## CaAl₂HfO₆ [R32]
GGA-PBEsol results
calculated density: 6.222 g/cm3
nearest-neighbor distance averaged over all atoms: 1.935 Å
unit-cell edge length a: 5.218 Å
unit cell dimension c: 12.51 Å
average of the 12 shortest interatomic distances from the Ca site: 2.622 Å

## ZnHgS2 [P3m1]
optB88-vdW results
Debye temperature from elastic constants: 217.0 K